ωB97M-V/C-PCM//B3LYP-D4 predicts that the aqueous cleavage of the Si-O bond of Si(NH2)3-OSiH3 (a cluster model of silicon oxynitride) by water (helped by NH3) (3 further explicit waters, etchant at 1 mol/L, associative path) (remark: this method missed its lab check) has a Gibbs energy of the reactant complex relative to the separated reactants (25 °C) of 29.9 kJ/mol, a Gibbs energy of the first transition state relative to the separated reactants (Si-O forms and H transfer, 25 °C) of 62.0 kJ/mol, a Gibbs energy of the first intermediate relative to the separated reactants (adduct, 25 °C) of 61.4 kJ/mol, a Gibbs energy of the second intermediate relative to the separated reactants (adduct, 25 °C) of 6.9 kJ/mol, a Gibbs energy of the third transition state relative to the separated reactants (Si-O breaks, 25 °C) of 76.8 kJ/mol and a Gibbs energy of the product complex relative to the separated reactants (25 °C) of -3.0 kJ/mol.
ωB97M-V/SMD//B3LYP-D4 predicts that the aqueous cleavage of the Si-Si bond of Si(SiH3)F2-SiH3 (a cluster model of silicon) by water (no further explicit waters, etchant at 1 mol/L, direct path with no adduct) (remark: this method missed its lab check) has a Gibbs energy of the reactant complex relative to the separated reactants (25 °C) of 10.7 kJ/mol, a Gibbs energy of the transition state relative to the separated reactants (Si-O forms, Si-Si breaks and H transfer, 25 °C) of 137.8 kJ/mol and a Gibbs energy of the product complex relative to the separated reactants (25 °C) of -106.1 kJ/mol.
ωB97M-V/SMD//B3LYP-D4 gives the aqueous cleavage of the Si-O bond of SiH(OH)2-OSiH3 (a cluster model of hydrogen silsesquioxane) by HF with H3O⁺ (3 further explicit waters, etchant at 1 mol/L, its parts already together, associative path) (remark: this method missed its lab check) a Gibbs energy of the reactant complex relative to the separated reactants (25 °C) of 23.0 kJ/mol.
r2SCAN-D4/SMD//B3LYP-D4 gives the aqueous oxidation of the Si(OH)-Si back bond at a corner site of an H-capped Si10 cluster modelling silicon (111), by H2O2 with HCl (3 additional explicit water molecules, 1 M preassociated etchant, stepwise oxidation) (remark: this method missed its lab check) a Gibbs energy of the reactant complex relative to the separated reactants (25 °C) of 16.7 kJ/mol, a Gibbs energy of the first transition state relative to the separated reactants (Si-O forms and H transfer, 25 °C) of 80.8 kJ/mol, a Gibbs energy of the intermediate relative to the separated reactants (adduct, 25 °C) of 75.6 kJ/mol, a Gibbs energy of the second transition state relative to the separated reactants (Si-O forms, Si-Si breaks, O-O breaks and H transfer, 25 °C) of 72.9 kJ/mol and a Gibbs energy of the product complex relative to the separated reactants (25 °C) of -479.3 kJ/mol.